Simulation summary

- solid C6H18Ge2S (SMILES [CH3][Ge]([CH3])([CH3])[S][Ge]([CH3])([CH3])[CH3]), molecular crystal, space group C2/c, Z = 2 in the primitive cell, hypothetical structure based on the Si analogue: rev-vdW-DF2 mean Ge-S bond length 2.260 Å, mean Ge-C bond length 1.963 Å, shortest intermolecular S-H contact 2.98 Å, shortest intermolecular H-H contact 2.32 Å, shortest intermolecular C-H contact 2.99 Å